Calculated properties

Within PBEsol ΔSCF on r²SCAN+rVV10 geometries, a surface Ru atom (bonded to 9 Ru, and to N of the adsorbate; 0.1 Å above the adsorbate-free surface's top heavy atom; one of 2 alike) beside the adsorbed product of the step Ti(NMe2)4 → Ti(NMe2)3* + NMe2* on pristine Ru(0001) (adsorption density 0.99 nm⁻²) (remark: its lab check passed, but had no case like this; the product may have lower forms) is found to have a Ru 3d5/2 BE (vs. EF, one-point calibration to experiment) of 279.79 eV and a binding energy offset of the ruthenium 3d5/2 photoemission peak from the substrate's own peak of -0.20 eV.

A surface Ru atom (bonded to 6 Al and 4 Ru, and to 2 C and Co of the adsorbate; 0.3 Å above the adsorbate-free surface's top heavy atom; one of 2 alike) beside intact adsorbed CoCp2 on clean (110)-oriented RuAl surface (adsorption density 1.00 nm⁻²) was studied in PBEsol ΔSCF on r²SCAN+rVV10 geometries (remark: its lab check passed, but had no case like this; partly dissociated, with a bond stretched by over 18%; its calibration, in a metal, may not carry over; at best metastable, as a reacted form is lower), where its Ru 3d5/2 BE (vs. EF, one-point calibration to experiment) equals 279.12 eV.